Computed values

## CrSr3N3 [Cmcm, #63]
DFT (r2SCAN) results
cell volume per atom: 18.2 Å³/atom